DFT results

When ErNbO4 in I-4m2 (+2% biaxial strain in the (001) plane) is calculated with DFT (r2SCAN) (remark: doubtful: the average over energy may be far from the value at the Fermi level itself, and can even change the other way), the DOS near EF (about ±0.2 eV) is 0.918 states/eV per atom. We ran rSCAN on W2Se3Te in P-3m1 and found that its calculated band gap Eg is 0.79 eV. We ran PET-OMat-S (machine-learned potential) on double perovskite Ca2TiSiO6 (+2.4% axial strain along [001] at fixed cross-section) and found that its strain energy is 5.779 meV atom⁻¹ and its uniaxial stress (tension positive) is 7.034 GPa. We ran DFT (PBEsol) on PIrO3 in P4mm, tetragonal (at 5 GPa) and found that its atomic volume is 11.6 A^3/atom.